Crystal  Space group  Method  Theoretical least direct gap [eV]  Theoretical band gap with spin-orbit coupling [eV]  Theoretical least direct gap with spin-orbit coupling [eV]
LiAgHgI4  I-4, No. 82  HSE06  2.64  2.33  2.33